First-principles data

We ran G0W0@r2SCAN on CdIn2Se4 in P-42m (start: r²SCAN) and found that its least direct gap by G0W0 from r2SCAN is 2.09 eV and its excess of the least direct gap over the band gap by G0W0 from r2SCAN is 0.00 eV. Experimentally, CdIn2Se4 (P-42m) has a smallest direct gap of 1.64 eV (α, optical absorption).
We ran HSE06 hybrid DFT on Bi3O4I in P2/c, monoclinic and found that its theoretical least direct gap is 3.28 eV and its theoretical band gap with spin-orbit coupling is 2.71 eV.
When Zr8Ga3Ge11AsTe in Amm2 is calculated with r2SCAN meta-GGA, the density is 7.17 g/cm³, the energy above competing phases is 23 meV/atom, the cohesive energy is 4.93 eV/atom and the states at Fermi level is 0.27 per eV per atom.
When TaNb8C3P5SBr in P3m1 is calculated with r2SCAN+D4, the exfoliation energy is 32.3 meV/Å² and the exfoliation energy without the dispersion term is 17.1 meV/Å².
When LiAl6Sb6I in Pmn21, orthorhombic is calculated with HSE06 hybrid DFT, the theoretical band gap is 1.79 eV.
When Pd3Tl in Pmm2 is calculated with r2SCAN meta-GGA, the net moment is 0.00 μB per atom.
We ran r2SCAN meta-GGA on Hg4P2Se3 in P2221, orthorhombic and found that its energy of formation is -0.13 eV per atom.
When cesium lithium tungstate in Cc, monoclinic is calculated with r2SCAN meta-GGA, the volume is 20.5 Å³ per atom.